Calculated properties

Q: What does HSE06 hybrid DFT give for La_Hf–C_O in monoclinic hafnia (on the O site with 4 Hf neighbours at a mean 2.20 Å, net spin 0 μB at charge -1 and 1 μB at charge -2, in a metastable form at charge -1) (remark: a lower electronic state was found; the host also self-traps holes; such values missed their lab check)?
A: The PL band width W(0 K) for hole capture by the -2 state is 0.46 eV.

Task: estimate the HISS result for H_i–C_i in 4H-silicon carbide (net spin 1 μB at charge 0 and 0 μB at charge -1, in a metastable form at charge -1) (remark: such values missed their lab check).
Answer: PL band width W(0 K) for hole capture by the -1 state 0.45 eV

Task: estimate the HSE06 hybrid DFT result for C on O's site in monoclinic ZrO2 (space group P21/c) (on the O site with 3 Zr neighbours at a mean 2.09 Å, net spin 2 μB at charge +2 and 1 μB at charge +1, in a metastable form at charge +2) (remark: one charge is never the lowest (negative U); such values missed their lab check).
Answer: 0 K emission peak width (FWHM) for capture of a CBM electron by the +2 charge state 0.51 eV

Q: What does HSE06 hybrid DFT give for a Na_Al center in wurtzite aluminum nitride (net spin 1 μB at charge -1 and 0 μB at charge -2) (remark: such values missed their lab check)?
A: The 0 K emission peak width (FWHM) for capture of a CBM electron by the -1 charge state is 0.58 eV.

Task: estimate the r2SCAN meta-GGA result for H_i–O_N in wurtzite gallium nitride (net spin 1 μB at charge +1 and 0 μB at charge 0, in a metastable form at charge +1) (remark: one charge is never the lowest (negative U); the pair isn't bound at some charges; such values missed their lab check).
Answer: 0 K emission peak width (FWHM) for capture of a CBM electron by the +1 charge state 0.53 eV

Q: What does DD-r2SCAN give for a vacancy of O next to a vacancy of O in α-quartz SiO2 (space group P3221) (net spin 0 μB at charge 0 and 1 μB at charge -1, in a metastable form at charge 0) (remark: such values missed their lab check)?
A: The PL band width W(0 K) for hole capture by the -1 state is 0.60 eV.

Q: What does HISS give for As on O's site in alpha-Al2O3 (space group R-3c) (net spin 1 μB at charge +4 and 0 μB at charge +3) (remark: it has rearranged away from the named sites; an unsure charge correction; such values missed their lab check)?
A: The 0 K emission peak width (FWHM) for capture of a CBM electron by the +4 charge state is 0.68 eV and the PL band width W(0 K) for hole capture by the +3 state is 0.73 eV.

Task: estimate the DD-r2SCAN result for an Os_Mg center in MgO (magnesium oxide) (space group Fm-3m, No. 225) (net spin 1 μB at charge +1 and 0 μB at charge 0) (remark: such values missed their lab check).
Answer: 0 K emission peak width (FWHM) for capture of a CBM electron by the +1 charge state 0.76 eV

Q: What does HISS give for a Zn_Ge center in rutile germania (net spin 3 μB at charge +1 and 2 μB at charge 0) (remark: such values missed their lab check)?
A: The 0 K emission peak width (FWHM) for capture of a CBM electron by the +1 charge state is 0.57 eV.